First-principles data

Formula  System  Method  Remark  Calculated mean energy of the majority-spin Pb s level in the gap relative to the VBM [eV]  Calculated lowest energy of the majority-spin Pb s-like state in the forbidden gap, measured from the valence-band maximum [eV]  Calculated highest energy of the majority-spin Pb s-like gap state above the top of the valence band [eV]  Occupancy of the majority-spin Pb s-like gap state [%]  Percentage of the majority-spin Pb s in-gap level residing on the Pb atom [%]
R3m-structured InGaZnO<sub>4</sub> with 7.7×10²⁰ Pb atoms per cubic centimeter in place of 6.25% of its Ga atoms  host crystal with unmixed Ga and Zn layers at its undoped r2SCAN lattice constants, regularly spaced neutral dopants, without spin-orbit effects  TASK on r²SCAN geometries  not checked against measurements  1.50  1.36  1.53  100  35